Computed values

tetragonal K$_{2}$HBr [No. 123] by GGA-PBEsol (remark: doubtful: the cell and its end members may not have kept one structure) → alloy formation enthalpy from the Fm$\bar{3}$m parent compounds KBr and KH 64.72 meV atom⁻¹